compound & space group & system & functional & result \\
\hline
lautite (CuAsS) & - & (100) surface plane & DFT-r2SCAN & specific surface energy 0.46 J/m2 \\
Pb₃Bi(PO₄)₃ & Cc & - & DFT-HSE06 & magnetic moment per atom 0.00 Bohr magnetons per atom \\